{"formula": "Cu–Ta alloy (Ta content: 0.2%, crystallite size: 200 nm, grain boundary type: Σ5(100) twist)", "xc": "DFT (PBE)", "ΔE_seg [eV]": -0.638}
{"formula": "Cu with 0.072% Sn, 200 nm grains and Σ5(310) boundaries", "xc": "DFT (PBE)", "ΔE_seg [eV]": -0.871}
{"formula": "In-doped Cu (0.155% In, grain size d = 80 nm, Σ5(310) GBs)", "xc": "DFT (PBE)", "ΔE_seg [eV]": -0.940}
{"formula": "Ag–Bi alloy (Bi content: 0.2%, crystallite size: 80 nm, grain boundary type: Σ5(100) twist)", "xc": "DFT (PBE)", "ΔE_seg [eV]": -0.271}